thermal ALD of TiSi2 on Si/Ti-terminated C54-TiSi2(131) (axes a < b < c) from Ti(C6H6)2, then SiCl4, then H2, doses: 10 Pa for 2 s then 100 Pa for 10 s then 100 Pa for 10 s, with 5 s purges
functional: a mean-field microkinetic model on rev-vdW-DF2 (worse than guessing on published processes)
remark: this model missed its lab check; the model has no sink for the precursor's carbon, so any that stays limits growth; no growth of TiSi2, with solid TiC favoured; that may be false, as this functional puts deposition too far uphill; not yet steady
net Si growth per cycle (200 °C): 0.0086 atoms/nm²
net Ti growth per cycle (200 °C): 0.00 atoms/nm²

thermal ALD of ZrSi2 on Si-terminated ZrSi2(021) (axes c < a < b) from Zr(N(CH3)2)4, then SiCl4, then H2, doses: 10 Pa for 2 s then 100 Pa for 10 s then 100 Pa for 10 s, with 5 s purges
functional: a mean-field microkinetic model on optB88-vdW//rev-vdW-DF2 (worse than guessing on published processes)
remark: this model missed its lab check; growth from the precursor alone may be false; the model has no sink for the precursor's carbon, so any that stays limits growth; self-limited growth, off the film's composition, with solid ZrC favoured; the precursor alone deposits more if its residues can form a compound; growth that counts as self-limited may still rise with the dose
net Si growth per cycle (400 °C): 0.00 atoms/nm²
net Zr growth per cycle (400 °C): 12 atoms/nm²

thermal atomic layer deposition of Ti5Si3 from TiCl4 followed by SiH4 on the mixed Si/Ti-terminated Ti5Si3(0001) surface, doses: 10 Pa for 2 s then 100 Pa for 10 s, with 5 s purges
functional: a mean-field microkinetic model on r2SCAN+rVV10//rev-vdW-DF2 (worse than guessing on published processes)
remark: this model missed its lab check; some by-products' volatility is assumed; self-limited growth, off the film's composition
net Si growth per cycle (300 °C): 5.2 atoms/nm²
net Ti growth per cycle (300 °C): 2.9 atoms/nm²
net Si growth per cycle (400 °C): 5.4 atoms/nm²
net Ti growth per cycle (400 °C): 2.7 atoms/nm²